First-principles data

Q: What does DFT (LDA) give for Cd-doped polar orthorhombic Hf$_{0.5}$Zr$_{0.5}$O$_{2}$ (Pca2₁) with Cd on 6.25% of cation sites and charge-compensating vacancies on 3.12% of O sites (stress-free, one SQS (Hf$_{15}$Zr$_{15}$Cd$_{2}$O$_{62}$), homogeneous switching, polar layers become spacers and spacers become polar) (remark: not checked against measurements)?
A: The energy barrier for polarization reversal is 58.6 meV per formula unit, the energy offset of the reversed-polarization state from the starting state, without dopant migration is 43.0 meV per formula unit and the ferroelectric polarization P$_{s}$ along c, half of the total reversal 2P_s is 51.2 μC/cm2.

Q: What does DFT (LDA) give for Hf$_{0.5}$Zr$_{0.5}$O$_{2}$ (polar orthorhombic, No. 29) doped with Ta on 3.12% of cation sites and N on 1.56% of anion sites (cell relaxed to zero stress, single Zr$_{16}$Hf$_{15}$TaO$_{63}$N SQS, all units switched together through Pbcm, oxygen penetrating the cation planes) (remark: not checked against measurements)?
A: The energy barrier for polarization reversal is 142.6 meV per formula unit, the energy offset of the reversed-polarization state from the starting state, without dopant migration is 3.4 meV per formula unit and the ferroelectric polarization P$_{s}$ along c, half of the total reversal 2P_s is 66.7 μC/cm2.

Q: What does r2SCAN+rVV10 give for Pca2_1 ZrO$_{2}$:Mo with 12.5% Mo and 6.25% charge-compensating vacancies, both on the cation sublattice (0 GPa, one Zr$_{26}$Mo$_{4}$O$_{64}$ quasirandom supercell, lowest of the unconstrained ferroelectric switching paths found, 32 formula units) (remark: not checked against measurements)?
A: The energy barrier for polarization reversal is 14.9 meV per formula unit.

Q: What does HSE06 on r2SCAN+rVV10 geometries give for w-GaN:Gd with Gd at 8.33% of cation sites ((0001) film with ε$_{xx}$ = ε$_{yy}$ = -3% in the film plane, one Ga$_{44}$Gd$_{4}$N$_{48}$ SQS supercell, all dipoles reversed together via the layered hexagonal structure) (remark: not checked against measurements)?
A: The energy barrier for polarization reversal is 569.5 meV per formula unit.

Task: estimate the DFT-PBEsol result for w-GaN:Lu with Lu at 16.7% of cation sites ((0001) film with ε$_{xx}$ = ε$_{yy}$ = +1% in the film plane, one Ga$_{40}$Lu$_{8}$N$_{48}$ SQS supercell, all dipoles reversed together via the layered hexagonal structure) (remark: not checked against measurements).
Answer: energy barrier for polarization reversal 383.1 meV per formula unit, energy offset of the reversed-polarization state from the starting state, without dopant migration 0.9 meV per formula unit and ferroelectric polarization P$_{s}$ along c, half of the total reversal 2P_s 118.7 μC/cm2

Task: estimate the DFT (LDA) result for w-ZnO:Ca with Ca at 33.3% of cation sites (0 GPa, one Zn$_{32}$Ca$_{16}$O$_{48}$ quasirandom supercell, lowest of the unconstrained ferroelectric switching paths found, 48 formula units) (remark: not checked against measurements).
Answer: energy barrier for polarization reversal 36.3 meV per formula unit

Task: estimate the DFT (LDA) result for polar orthorhombic (Pca21) HfO$_{2}$ with Al on 3.12% of the cation sites and Ta on 3.12% of the cation sites (0 GPa, one Hf$_{30}$AlTaO$_{64}$ quasirandom supercell, lowest of the unconstrained ferroelectric switching paths found, 32 formula units) (remark: not checked against measurements).
Answer: energy barrier for polarization reversal 57.7 meV per formula unit

Task: estimate the DFT-PBEsol result for polar orthorhombic (Pca21) Hf0.5Zr0.5O2 with La on 12.5% of the cation sites, Ti on 6.25% of the cation sites and compensating vacancies on 3.12% of the O sites (stress-free, one quasi-random Hf13Zr13La4Ti2O62 cell, lowest unconstrained path found for polarization reversal in 32 formula units) (remark: not checked against measurements).
Answer: energy barrier for polarization reversal 36.1 meV per formula unit

Task: estimate the DFT-PBEsol result for wurtzite Al0.67Sc0.33N with Gd on 8.33% of the cation sites (stress-free, one quasi-random Al28Sc16Gd4N48 cell, lowest unconstrained path found for polarization reversal in 48 formula units) (remark: not checked against measurements).
Answer: energy barrier for polarization reversal 56.9 meV per formula unit

Q: What does DFT (LDA) give for Sn-doped polar orthorhombic (Pca2_1) ZrO$_{2}$ with Sn on 6.25% of the cation sites and uncompensated vacancies on 1.56% of the O sites (stress-free, one SQS (Zr$_{30}$Sn$_{2}$O$_{63}$), homogeneous switching, polar layers become spacers and spacers become polar) (remark: not checked against measurements)?
A: The energy barrier for polarization reversal is 43.6 meV per formula unit, the energy offset of the reversed-polarization state from the starting state, without dopant migration is 21.6 meV per formula unit and the ferroelectric polarization P$_{s}$ along c, half of the total reversal 2P_s is 53.1 μC/cm2.

Task: estimate the r2SCAN+rVV10 result for wurtzite AlN with 8.33% Ca and 8.33% Si on the cation sublattice ((0001) film with ε$_{xx}$ = ε$_{yy}$ = -1% in the film plane, one Al$_{40}$Ca$_{4}$Si$_{4}$N$_{48}$ SQS supercell, all dipoles reversed together via the layered hexagonal structure) (remark: not checked against measurements).
Answer: energy barrier for polarization reversal 547.1 meV per formula unit, energy offset of the reversed-polarization state from the starting state, without dopant migration 1.6 meV per formula unit and ferroelectric polarization P$_{s}$ along c, half of the total reversal 2P_s 137.5 μC/cm2

Task: estimate the DFT (r2SCAN) result for w-ZnO:Mg with Mg at 16.7% of cation sites ((0001) film, in-plane biaxial strain +3%, a single quasi-random Zn$_{40}$Mg$_{8}$O$_{48}$ configuration, best (lowest) unconstrained path found for reversing P in 48 f.u.) (remark: not checked against measurements).
Answer: energy barrier for polarization reversal 46.1 meV per formula unit

Q: What does HSE06 on r2SCAN+rVV10 geometries give for w-Al$_{0.83}$Sc$_{0.17}$N:Gd with Gd at 4.17% of cation sites (zero stress, one Al$_{38}$Sc$_{8}$Gd$_{2}$N$_{48}$ SQS supercell, coherent switching path through the planar layered-hexagonal structure) (remark: not checked against measurements)?
A: The energy barrier for polarization reversal is 168.9 meV per formula unit.

Q: What does DFT (LDA) give for polar orthorhombic (Pca21) ZrO2 with Sr on 3.12% of the cation sites and compensating vacancies on 1.56% of the O sites ((001) film at -1% biaxial strain, one quasi-random Zr31SrO63 cell, uniform polarization reversal with the polar and spacer layers swapping roles) (remark: not checked against measurements)?
A: The energy barrier for polarization reversal is 44.1 meV per formula unit, the energy offset of the reversed-polarization state from the starting state, without dopant migration is 25.2 meV per formula unit and the ferroelectric polarization P$_{s}$ along c, half of the total reversal 2P_s is 53.7 μC/cm2.

Q: What does r2SCAN+rVV10 give for Gd-doped polar orthorhombic ZrO$_{2}$ (Pca2₁) with Gd on 6.25% of cation sites and charge-compensating vacancies on 1.56% of O sites (Zr$_{30}$Gd$_{2}$O$_{63}$ SQS (one configuration), (001) film strained biaxially by -2%, collective polarization reversal with role reversal of polar and spacer layers) (remark: not checked against measurements)?
A: The energy barrier for polarization reversal is 25.4 meV per formula unit, the energy offset of the reversed-polarization state from the starting state, without dopant migration is 13.6 meV per formula unit and the ferroelectric polarization P$_{s}$ along c, half of the total reversal 2P_s is 52.4 μC/cm2.

Q: What does DFT (LDA) give for polar orthorhombic (Pca21) HfO$_{2}$ with Lu on 6.25% of the cation sites and Nb on 6.25% of the cation sites (0 GPa, one Hf$_{28}$Lu$_{2}$Nb$_{2}$O$_{64}$ quasirandom supercell, lowest of the unconstrained ferroelectric switching paths found, 32 formula units) (remark: not checked against measurements)?
A: The energy barrier for polarization reversal is 55.9 meV per formula unit.